At the MACE-MPA-0 (machine-learned potential) level, SrPbSiGeO6 (Pmmm) shows a Voigt–Reuss–Hill shear modulus of 101.8 GPa, a VRH-averaged elastic modulus E of 252.4 GPa, a largest normal-mode wavenumber at the simulation cell's Brillouin-zone center of 669.5 cm^-1 and a ΔE_mix vs. P4/mmm SrPbGe2O6 and P4/mmm SrPbSi2O6 of 0.484 meV/atom.